Calculated properties

With HSE06 hybrid DFT, we obtain for a complex of a substitutional tungsten impurity at the hafnium site and the oxygen self-interstitial in monoclinic HfO$_{2}$ (charge +1, spin 1/2, about C1 symmetry, nucleus: O with 2 O at 2.03 to 2.25 Å and 3 Hf at 2.11 to 2.36 Å, part of the defect and with the most spin) (remark: this charge is never the stable one) a site-projected net spin of p character (PAW sphere) of 0.502 electrons.
Calculations on a substitutional platinum impurity at the gallium site in GaP with DD-RSH-CAM yield a photoluminescence linewidth at 300 K for recombination of a conduction-band electron with the defect in charge state 0 of 0.23 eV.
Calculations on the reaction Al-N + H2S → Al-SH + H-N of one molecule with one Al-N bond in AlN in the amorphous state (one bond chosen as representative, 1.87 Å long, coordination 4 N at the attacked Al and 3 Al at the leaving N, angles to the bond at that N 110° and 114°) with r2SCAN on r2SCAN+rVV10 geometries (remark: the same calculation in r2SCAN+rVV10 missed its lab check on reaction energies; a learned potential made the glass; other bonds change too; the search is unsure in glasses with a metal; the molecule falls apart with no barrier; the attacked bond doesn't fully break) yield an energy of the product minus that of the free molecule plus the empty glass of 3.92 eV.
With r2SCAN meta-GGA, we obtain for an added Ag atom in a-Al$_{2}$O$_{3}$ (cell average, taking the minimum-energy configuration from each cell) (remark: not checked against measurements; a learned potential made the glass) an E(+/2+) - E$_{VBM}$ of 0.20 eV and an E(−/+) - E$_{VBM}$ of 3.19 eV.
Calculations on the reaction NiCp(NO)(g) + 23/2 O3(g) → Ni(s) + 5 CO2(g) + 1/2 N2(g) + 23/2 O2(g) + 5/2 H2O(g) with ωB97M(2) with measured sublimation enthalpies (remark: the same calculation in ωB97M-V missed its lab check) yield a reaction enthalpy at 298 K of -48.60 eV.
Calculations on a substrate-free ZrO$_{2}$ film with a thickness of 5 cation layers, cut parallel to the (001) plane of the polar Pca21 crystal (bare slab, polar direction along c, face labels follow the polarization of the bulk-truncated structure) with PBEsol on r2SCAN+rVV10 geometries (remark: not checked against measurements; the film left that phase as it relaxed, and what it became depends on the search) yield a surface excess energy per unit area relative to the parent crystal, averaged over both sides of 1.489 J m-2, an energy with respect to the bulk monoclinic (P21/c) phase of 548.5 meV per cation and a vacuum level on the side the polarization points toward minus that on the opposite side of -0.03 eV.
With r2SCAN+rVV10, we obtain for the reaction O-BF2* + H2O → O-BF(OH)* + HF (co-reactant's ligand exchange; following O-H* + BF3 → O-BF2* + HF; the grafted B is bonded to one O of the surface) on α-cristobalite SiO2(101) with 4.9 single silanols per nm² (1.63 nm² cell) (remark: charges from the smooth valence density) a QTAIM charge on the reacting B atom at the transition state of 2.45 e and a QTAIM charge on the reacting F atom at the transition state of -0.80 e.
Calculations on an O atom (bonded to 3 In and 1 Zn; 3.55 Å from the defect) at interstitial H (charge -1; as H on metal; nearest metals Zn at 1.6 Å, Zn at 2.4 Å, In at 2.7 Å, In at 3.3 Å and In at 3.4 Å) in amorphous In-Zn oxide (In:Zn = 2:1) with r2SCAN meta-GGA (remark: such values missed their lab check; a learned potential made the glass; usually not the lowest form at this charge; the sign means little, as η is near 1) yield a ¹⁷O quadrupolar coupling constant C_Q of -1.48 MHz and an asymmetry parameter η of the electric field gradient tensor of 0.94.
With r2SCAN meta-GGA, we obtain for an O atom (bonded to 1 Ga and 3 Zn; 2.80 Å from the defect) at an O vacancy holding two H (charge +2; as one H on metal and a hydroxyl; the missing O was bonded to 1 Ga and 3 Zn; nearest metals Ga at 1.7 Å, Zn at 2.1 Å, Zn at 2.1 Å, Zn at 2.3 Å and Zn at 3.4 Å) in amorphous Ga-Zn oxide (Ga:Zn = 1:5) (remark: such values missed their lab check; a learned potential made the glass) a ¹⁷O quadrupolar coupling constant C_Q of 1.98 MHz and an asymmetry parameter η of the electric field gradient tensor of 0.56.
Calculations on a Ga atom (bonded to 4 O; 3.47 Å from the defect) at interstitial H (charge -1; as a hydroxyl; nearest metals Zn at 2.2 Å, Zn at 2.4 Å, Ga at 2.4 Å, Zn at 2.7 Å and Zn at 2.8 Å) in amorphous oxide with a metal composition of In:Ga:Zn = 1:3:6 with HSE06 on r2SCAN geometries (remark: such values missed their lab check; a learned potential made the glass; metals trap two of the electrons, and in HSE06 such forms are almost never as stable as charge +1; includes a lasting rearrangement of the glass) yield a ⁷¹Ga QCC (C_Q) of 16.5 MHz.
Calculations on (Mg, Zr)-codoped w-GaN with Mg on 8.33% and Zr on 8.33% of cation sites ((0001) film with ε$_{xx}$ = ε$_{yy}$ = -2% in the film plane, one Ga$_{40}$Mg$_{4}$Zr$_{4}$N$_{48}$ SQS supercell, all dipoles reversed together via the layered hexagonal structure) with HSE06 on r2SCAN+rVV10 geometries yield a computed band gap (at the transition state) of 3.02 eV.
With r2SCAN with semicore states, we obtain for an O atom (bonded to 2 In and 1 Ga at 2.07 to 2.28 Å) in amorphous oxide with a metal composition of In:Ga:Zn = 10:1:1 (quenched sample no. 7, free of defects) (remark: such values missed their lab check; a learned potential made the glass) a ¹⁷O quadrupolar coupling constant C_Q of -4.14 MHz.
Calculations on gaseous La(NH2)(OEt)2⁻ (doublet, anion of: amidodiethoxolanthanum) with ωB97X-D3(BJ) yield a lanthanum–nitrogen distance of 2.357 Å, a La–O distance (center to ligand) of 2.226 Å, a N-La-O bond angle of 107 ° and an oxygen–lanthanum–oxygen angle of 111 °.
With HSE06 ΔSCF on r2SCAN+rVV10 geometries, we obtain for an Al atom (in C4H10AlO; bonded to O and C, and to 2 O of the surface) of the adsorbed product of the step O-H* + AlMe2(OiPr) → O-AlMe(OiPr)* + CH4 on Ge(100)(2×1) with 0.5 ML OH and 0.5 ML H paired on each dimer, with OH confined to one side of the row (at a coverage of 0.78/nm²) (remark: its lab check passed, but had no case like this; its calibration, in a metal, may not carry over; the product may have lower forms) an Al 2p3/2 binding energy (referenced to the vacuum level of the adsorbate-free surface, calibrated to one measured line) of 77.78 eV.
Calculations on the reaction (CH3)2NNH2* → CH3N(CH2)NH2* + H* on Mo(110) precovered with 10.7 O per nm² (1.12 nm² cell) with r2SCAN+rVV10//rev-vdW-DF2 (remark: the same calculation in rev-vdW-DF2 missed its lab check on clean surfaces' barriers; the layer has a lower arrangement that the search missed; the barrier may be too high, as the path starts above the reactants' lowest state; the layer rearranges into a higher form than its reference, and a lower one may exist) yield a change in transition-state energy from the clean surface, with both energies relative to the gas of 0.95 eV.
With r2SCAN meta-GGA, we obtain for an excess argon atom in a-Ru$_{50}$Ta$_{50}$ (in one cell, at the most stable site, with nearby atoms Ru 2.44, Ru 2.67, Ta 2.67, Ru 2.75, Ta 2.75, Ta 2.77 Å away) (remark: a most stable site has a host atom moved to another place, and a lower one may have been missed; a learned potential made the glass) an AIM charge of Ar of -0.24 e, an approximate partial molar volume of argon (per atom) of 22.0 Å3 and a maximum host-atom displacement (Ru atom) of 1.53 Å.
With RPBE//rev-vdW-DF2, we obtain for the reaction SiF3N(CH3)2* → N(CH3)2* + SiF3* on Si/Ti-terminated C54-TiSi2(131) (axes a < b < c) (remark: DFT didn't follow the whole path) an activation energy from the adsorbed reactant of 0.45 eV and a TS energy vs. gas-phase reactant of 0.40 eV.
Calculations on an O atom (bonded to 1 In and 3 Zn; 3.30 Å from the defect) at an O vacancy with one H 4.4 Å away (charge -1; as H on metal; the missing O was bonded to 3 In; the metals nearest to the vacant site are In at 1.5 Å, In at 2.2 Å, Ga at 2.5 Å, In at 2.7 Å and In at 3.5 Å) in amorphous oxide with a metal composition of In:Ga:Zn = 3:1:2 with HSE06 on r2SCAN geometries (remark: such values missed their lab check; a learned potential made the glass; it may ionize in a larger cell; metals trap two of the electrons, and in HSE06 such forms are almost never as stable as charge +1; includes a lasting rearrangement of the glass) yield a ¹⁷O quadrupolar coupling constant C_Q of 2.27 MHz.
Calculations on a Cl atom (bonded to Al, and to Al of the surface; one of 2 alike) of intact adsorbed AlMeCl2 on clean (0001) face of Al$_{2}$O$_{3}$ in the alpha phase (at a coverage of 0.73/nm²) with PBEsol ΔSCF on r2SCAN+rVV10 geometries (remark: not checked against measurements) yield a core-level Cl 2p3/2 binding-energy shift (relative to Cl bonded to Al in gaseous AlMeCl2) of -0.97 eV.
With HSE06 on r2SCAN geometries, we obtain for interstitial O at the Ga core of the Frank partial of vacancy type in cubic AsGa in F$\bar{4}$3m (b = 1/3⟨111⟩, line direction ⟨110⟩, stacking fault on (111), lowest-energy core structure found, one defect per 16.0 Å of dislocation line) (remark: the same calculation in r2SCAN missed its lab check in Si) an E$_{b}$ to the dislocation (E$_{b}$ > 0 attractive), E$_{F}$ − E$_{VBM}$ = 0.1 eV of 1.40 eV and an E$_{b}$ to the dislocation (E$_{b}$ > 0 attractive), E$_{F}$ − E$_{VBM}$ = 1.22 eV of 1.98 eV.
Calculations on holmium-doped tetragonal ZrO$_{2}$ (space group P42/nmc) with Ho on 18.8% of its cation sites and compensating vacancies on 4.69% of its O sites (fully relaxed Zr$_{26}$Ho$_{6}$O$_{61}$ supercell, one special quasi-random structure) with r2SCAN+rVV10 (remark: not checked against measurements; nearer to cubic than to tetragonal) yield a B$_{H}$ of 190 GPa and a Hill shear modulus, G$_{H}$ of 70 GPa.
With r2SCAN on r2SCAN+rVV10 geometries, we obtain for an O atom (in C2H8NOTi; bonded to H and Ti) of the adsorbed product of the step (O)2Ti(NMe2)2* + H2O → (O)2Ti(NMe2)(OH)* + HNMe2 (earlier: Ti(NMe2)4 binds at O-H and loses NMe2 as HNMe2, then the grafted group loses NMe2 as HNMe2 to another O-H) on hydroxylated anatase TiO2(001), with 4.7 terminal OH per nm² (coverage 0.78 per nm²) (remark: the real surface's full reconstruction is left out; one NMe2 had taken a further hydrogen beforehand, which the equation doesn't show; the product may have lower forms) a ground-state Bader charge of O of -1.28 e, an O Bader charge (core-hole state, incl. hole charge) of -0.78 e and a change in adsorbate Bader electron population from the ground state to the core-hole state (overestimates electron transfer) of 0.31.
With HSE06 hybrid DFT, we obtain for a missing Si atom close to the Si$_{2}$N$_{2}$O/Si(001) heterointerface (3.5 Å into the Si from interface 1, Si coordination 4) (remark: one site in one model; one charge is only metastable; a nearby site is lower; a lower state of another sort isn't counted; a broken-symmetry spin state; this method missed its lab check) an unrelaxed charge transition level (+2 → +1, initial-state geometry) with respect to the valence band top of Si of -0.13 eV, an energy gained by relaxing the defect in charge state +1 from the geometry of charge state +2 of 0.15 eV and a configuration-coordinate difference ΔQ between the +2 and +1 charge states of 2.3 amu^½ Å.
Calculations on an O atom (bonded to 1 In, 2 Ga and 1 Zn; 3.81 Å from the defect) at an O vacancy (charge 0; the missing O was bonded to 3 Ga; nearest metals Ga at 2.2 Å, Ga at 2.3 Å, Ga at 2.3 Å, Zn at 2.8 Å and Ga at 3.1 Å) in amorphous oxide with a metal composition of In:Ga:Zn = 1:4:1 with r2SCAN meta-GGA (remark: not checked against measurements; a learned potential made the glass; includes a lasting rearrangement of the glass; with the core hole its sign may differ) yield an initial-state O 1s core-level binding energy shift relative to the O average in the defect-free film of 0.18 eV and a defect-induced initial-state shift in the O 1s binding energy of the same atom of -0.13 eV.